[ωB97X-D3(BJ)] gaseous ZrClBr3⁻, doublet, anion of: tribromochlorozirconium: Hirshfeld partial charge on zirconium = 0.30 e, Hirshfeld partial charge on chlorine = -0.32 e, Hirshfeld charge per Br atom = -0.32 e, Hirshfeld spin on Zr = 0.82, Hirshfeld spin on Cl = 0.04, Hirshfeld spin population on each Br atom = 0.04
[transition-state theory on RPBE//r2SCAN+rVV10] otherwise clean Si(001)-2×1, with one C atom just under the site, reaction SiH2* → SiH* + H* (decomposition of an adsorbed fragment; the group's H moves to a surface Si atom that is bonded to its site) bridging neighbouring atoms of two dimers in one row (Si and Si), 2.36 nm² cell (remark: r2SCAN+rVV10 missed its lab check on barriers; a state with two lone dangling bonds may have a lower, spin-polarized form): log₁₀ of the first-order rate constant for barrier crossing at 400 °C, in s⁻¹ = 10.1, log₁₀ of the first-order rate constant for barrier crossing at 600 °C, in s⁻¹ = 10.7, log₁₀ of the first-order rate constant for barrier crossing at 800 °C, in s⁻¹ = 11.1, log₁₀ of the first-order rate constant for barrier crossing at 1000 °C, in s⁻¹ = 11.4
[r2SCAN] fluorine substituting for oxygen in amorphous InGaZnO4 with a low density of 5.53 g/cm³, charge +1, as a fluoride ion, with F bonded to In at 2.17 Å, In at 2.27 Å, Zn at 2.35 Å (remark: a learned potential made the glass): highest harmonic vibrational frequency of the defect atoms (host fixed) = 336 cm-1, Bader charge on that F atom = -0.80 e
[r2SCAN+rVV10 with HSE06 band edges] 2H-MoSe2 [P63/mmc], titanium substituting for molybdenum, in the growth that favours it most, with chemical potentials relative to the elements of -3.93 eV for Ti and -2.27 eV for Mo (remark: not checked against measurements): formation energy at the VBM for charge state -1 = 1.44 eV, formation energy at the VBM for charge state -2 = 2.19 eV, E_form (E_F at midgap) = 0.74 eV
[HSE06] Si, nitrogen–zinc complex (N(Si)–Zn(Si)), charge 0, spin 1/2, about Cs symmetry, nucleus: Zn with 3 Si at 2.39 to 2.48 Å and 1 N at 2.40 Å, part of the defect, 2.48 Å from the atom with the most spin (remark: the isotropic part lacks core polarization): a_iso(⁶⁷Zn) = -26.1 MHz, ⁶⁷Zn dipolar hyperfine coupling T (A∥ = a_iso + 2T) = 9.92 MHz
[PBE0-D3(BJ)/SMD//B3LYP-D4 with no outer waters and a literature proton hydration energy] the aqueous equilibrium [Fe(C4H4O6)(H2O)4]⁺ ⇌ [Fe(C4H3O6)(H2O)3] + H2O + H⁺, ligand, in any protonation state: L-tartrate (remark: the same calculation in ωB97M-V/SMD missed its lab check; the method's mean absolute error on like measurements is 4.1 log units): pK_a at 25 °C = 0.5
[scalar-relativistic r2SCAN] isolated neutral Ti–Pb atom pair, lowest electronic state found, spin-unrestricted: expectation value of S² at a separation of 1.3 Å = 2.12, expectation value of S² at a separation of 1.4 Å = 2.14, expectation value of S² at a separation of 1.5 Å = 2.11, expectation value of S² at a separation of 1.6 Å = 2.11, expectation value of S² at a separation of 1.8 Å = 2.17, expectation value of S² at a separation of 2 Å = 6.08
[LAK on r2SCAN geometries] In-Zn-O in the amorphous phase (In:Zn at. ratio 1:1), O atom (bonded to 3 In and 1 Zn; 3.42 Å from the defect) at an O vacancy (charge +2; the missing O was bonded to 4 In; nearest metals In at 2.1 Å, In at 2.3 Å, In at 2.3 Å, In at 2.6 Å and Zn at 3.0 Å) (remark: such values missed their lab check; a learned potential made the glass): ¹⁷O quadrupolar coupling constant C_Q = -1.92 MHz
[transition-state theory on ωB97M-V//r2SCAN+rVV10] hydroxylated (001) surface of monoclinic ZrO2, bearing 7.5 bridging OH groups per square nanometre, reaction O-Hf(NEtMe)3* + H2O → O-Hf(NEtMe)2(OH)* + HNEtMe (co-reactant's ligand exchange; following O-H* + Hf(NEtMe)4 → O-Hf(NEtMe)3* + HNEtMe; the grafted Hf is bonded to two O and one OH of the surface), 1.07 nm² cell (remark: r2SCAN+rVV10 missed its lab check on barriers; a higher saddle may lie on the way; the barrier may be largely the molecule's release from another site): log10(rate/s⁻¹) per free site from the gas at 1 Torr, 200 °C = 2.3, log10(rate/s⁻¹) per free site from the gas at 1 Torr, 300 °C = 2.2, log10(rate/s⁻¹) per free site from the gas at 1 Torr, 400 °C = 2.1, log10[k(100 °C)/s⁻¹], starting from the adsorbed state = 1.5, log10[k(200 °C)/s⁻¹], starting from the adsorbed state = 3.7, log10[k(300 °C)/s⁻¹], starting from the adsorbed state = 5.2
[ωB97M-V/C-PCM//B3LYP-D4] Y-O bond breaking by OH⁻(aq) in Y2O3 modeled as an Y(OH)F(H2O)-OY(OH)2(H2O) cluster, 3 further explicit waters, etchant at 1 mol/L, hydrolysis (remark: this method missed its lab check; the change with temperature is unreliable; the metal has fewer neighbors than in many solids, so may react far more easily than its film; the metal may hold too few waters; ωB97M-V's barriers on metals are below measured ones; forms with a further bridge, which can be much lower, were left out): log₁₀(k_TST/s⁻¹) per bond (80 °C, [etchant] = 1 M) = 3.9
[ωB97X-D3(BJ)] gaseous Ir(CO)2(NO)⁻, doublet, anion of: dicarbonyl(nitrosyl)iridium: zero-point energy = 0.630 eV, lowest vibrational frequency in the harmonic approximation = 59 cm-1, max. harmonic vib. freq. = 2043 cm-1
[r2SCAN] Lu-rich antiphase boundary on (1 0 1) with displacement vector 1/2[1 -1 0] in L12 Al3Lu (remark: not checked against measurements): E_APB with the Al chemical potential fixed at its elemental value = 0.980 J m⁻²
[HSE06 (partly with r2SCAN force constants) + T-matrix and Boltzmann transport] monoclinic HfO2 [P21/c], B on Hf's site, charge -1, B relaxed off the site, like an interstitial beside a vacancy, no free-carrier scattering, averaged over directions (remark: the same calculation in r2SCAN missed its lab check on dopants that give free carriers; the defect's scattering is probably a little low; the host's anharmonic force constants fit less well than usual): defect concentration for a 10% reduction in lattice thermal conductivity at 300 K = 3e+19 cm⁻³, defect concentration for a 50% reduction in lattice thermal conductivity at 300 K = 4.2e+20 cm⁻³
[rev-vdW-DF2//r2SCAN+rVV10] clean (100) surface of TiN, reaction Ru(EtCp)2 → C14H17Ru* + H* (by C-H scission, on the surface's metal atoms; Ru(EtCp)2 = bis(ethylcyclopentadienyl)ruthenium) at a full inhibitor layer of butanal (bound by butanal → C4H7O* + ½ H2; 5.6 per nm²), 1.78 nm² cell (remark: not checked against measurements): reaction energy from the separated reactants to the adsorbed products = 2.50 eV
[r2SCAN + a Boltzmann size-effect model] hexagonal MoP, (10-10) top surface, current along [0001], single crystal with fully diffuse surfaces (remark: not checked against measurements; its bulk resistivity comes from a calculation that missed its lab check): 295 K resistivity of a 5 nm-thick film = 15.0 micro-ohm cm, 295 K resistivity of a 10 nm-thick film = 12.0 micro-ohm cm, 295 K resistivity of a 20 nm-thick film = 10.3 micro-ohm cm
[r2SCAN] Pd2Si [P-62m], V_Pd–O complex, the lowest of the inequivalent Pd sites, O next to 2 Si: O Bader charge = -1.58 e, O Bader volume = 12.2 Å3